Hg2ZnSe2Te (No. 119) | PET-OMat-S (machine-learned potential) | Voigt–Reuss–Hill shear modulus 16.03 GPa | E_VRH 42.69 GPa | elastic stiffness constant C11 69.38 GPa | elastic stiffness constant C12 22.01 GPa | elastic stiffness constant C13 35.72 GPa | elastic stiffness constant C33 55.07 GPa
Ti4MoV3C4 (No. 160) | DFT (PBEsol) | formation energy from the elements -0.5 eV/atom
2H delafossite AgAlO2, +3% uniaxial deformation along [0001], cell otherwise fixed | PBEsol+D3(BJ) | minimum optical phonon frequency ω_min at the Γ point (imaginary modes negative) 59.74 cm⁻¹ | orientationally averaged electronic relative permittivity ε_r,∞ 6.189 | mean long-wavelength refractive index 2.488 | birefringence Δn (n_e − n_o) -0.082
Ge3Si11 (No. 160), [1-100] axis strained uniaxially by +0.8% | PET-OMat-S (machine-learned potential) | volume per atom 21 Å3/atom